## Cd3Hg2Se5 (R3m), (11-20) surface, 8.6 Å film
Stillinger-Weber (force field) results
γ_surf: 0.68 J/m2